DFT results

DFT-PBEsol gives Mo2Ge3 [I4/mmm] a product of resistivity and electron mean free path in the ab plane of 10.26 10⁻¹⁶ Ω m², an out-of-plane (c-axis) ρλ product of 14.61 10⁻¹⁶ Ω m², a ν_VRH of 0.323, a longitudinal wave speed c_L in a polycrystal of 5.583 km s⁻¹, a transverse acoustic velocity v_T in polycrystalline form of 2.853 km s⁻¹ and an elastic Debye temperature θ_D of 387.1 K. MACE-MPA-0 (machine-learned potential) gives MnAl (manganese aluminum) [Pm-3m, no. 221] (remark: without LO-TO splitting) a highest optical phonon frequency at Γ of 265 cm-1. DFT-r2SCAN predicts that GeO3Sn [R3m, no. 160] has a mean atomic volume of 12 Å^3/atom. r2SCAN+rVV10 predicts that CdLiPTe4 [I-4, no. 82] (uniaxially strained by -2.4% along [110], zero transverse strain) has a calculated E_gap of 0.9 eV. DFT-r2SCAN gives Nb2AuC [P63/mmc] a calculated E_gap of 0.0 eV. LDA (VWN) gives tetragonal rutile vanadium(IV) oxide a density of states N(E) averaged over approximately E_F ± 0.2 eV of 0.623 states/eV per atom, a spin polarization near E_F of 59.50 % and a maximum local spin moment of 0.822 Bohr magnetons. evGW0@r2SCAN predicts that AlBNP [Pmc21] (+1.5% biaxial strain in the (100) plane) (remark: doubtful: the pseudopotential, basis or grid may have caused an error) has a calculated lowest direct band-gap energy E_dir of 2.232 eV. MACE-MPA-0 (machine-learned potential) gives ordered Rb0.8Li0.2I [R-3m, no. 166] a bulk modulus of 13 GPa. DFT-PBEsol predicts that Cd5S3Se2 [I-4m2] (-1% uniaxial strain along [001]) has an E(ε) − E(0) of 0.208 meV atom⁻¹ and a longitudinal stress in uniaxial tension (+) or compression (−) of -0.253 GPa. optPBE-vdW predicts that Al2ZnZr3 [P4/mmm, no. 123] has an E_f of -0.4 eV/atom. vdW-DF-cx gives NbY4Zn6Zr [C2/m, no. 12] an E_f of -0.2 eV/atom. DD-r2SCANH gives Lu2O3 (lutetium sesquioxide) [Pbcn, no. 60] a calculated lowest direct band-gap energy E_dir of 6.937 eV. In experiments on Lu2O3 (cubic, Ia-3), the band gap is 5.8 eV. rSCAN predicts that As4Ba3P2Sr3 [P-62m, no. 189] (remark: doubtful: it includes the strain energy of another functional's geometry) has an E_f of -1.3 eV/atom. DFT (LDA) gives CaNaP [F-43m, no. 216] an average electron effective mass of 0.68 m_0. DFT-r2SCAN predicts that CsGaS2-mC16 has a static ε_r of 8. DFT-PBEsol predicts that AlNbO4 (aluminum orthoniobate) [Cmmm, no. 65] has a harmonic mean of the directional hole effective masses of 1.651 m_0, a shear modulus (VRH average) of 118.7 GPa, a VRH Young's modulus of 301.9 GPa, a ν_VRH of 0.272 and a longitudinal wave speed c_L in a polycrystal of 8.761 km s⁻¹. v2-sregTM gives cubic perovskite BaMoO3 [Pm-3m, no. 221] ((001) plane strained biaxially by +3.6%, remaining dimensions unchanged) a density of states N(E) averaged over approximately E_F ± 0.2 eV of 0.446 states/eV per atom. PET-MAD-S 1.6 (machine-learned potential) gives ordered WGe0.5Si1.5 [Amm2, no. 38] an E_f of -0.2 eV/atom. DFT-PBEsol predicts that Ir2NbTiY [I-4m2, no. 119] has a calculated E_gap of 0.0 eV. DFT-PBEsol predicts that AgAuNb10 [C2/m, no. 12] has a bulk modulus of 187 GPa. DFT-r2SCAN gives Ga3AlNAs3 [Pmm2] a lowest zone-centre optic mode frequency (negative when imaginary) of 68.72 cm-1. HSEsol gives AgInN2Ti4 [P-6m2, no. 187] a calculated E_gap of 0.0 eV. PET-OMat-S (machine-learned potential) gives Cu6SSe3Tl2 [Cm, no. 8] a mean atomic volume of 20 Å^3/atom. DD-PBE0 gives half-Heusler GeHfPt [F-43m, no. 216] (+1.2% axial strain in the [001] direction) a calculated lowest direct band-gap energy E_dir of 1.508 eV. DFT-r2SCAN predicts that BaCd2Cs2Se4 [C2/m, no. 12] has a calculated E_gap of 1.9 eV. DFT-PBEsol predicts that Br4K2RbTl [P2/m, no. 10] ((001) plane strained biaxially by +3.6%, remaining dimensions unchanged) has an E(ε) − E(0) of 9.423 meV atom⁻¹ and a mean in-plane stress σ_∥ (positive = tensile) of 1.066 GPa. DFT-PBEsol gives SrAl2 [Imma] an intrinsic resistivity at 300 K of 28 μΩ cm. MACE-MPA-0 (machine-learned potential) predicts that B2IrNiSr [I-4m2, no. 119] (remark: without LO-TO splitting) has a highest optical phonon frequency at Γ of 529 cm-1. PET-OMAD-S (machine-learned potential) gives SrCaAgP [F-43m] (remark: without LO-TO splitting) a highest optical phonon frequency at Γ of 169 cm-1. PET-OMat-S (machine-learned potential) predicts that Rb2LiIrBr6 [P-3m1] (+1.2% biaxial strain in the (11-20) plane) has a mean atomic volume of 33 Å^3/atom. DFT-PBEsol gives ordered Ge0.625Si0.375 [P-43m, no. 215] an E_f of 0.0 eV/atom. DFT-r2SCAN gives ordered SnS0.8Te0.2 [R-3m, no. 166] (remark: without LO-TO splitting) a highest optical phonon frequency at Γ of 221 cm-1.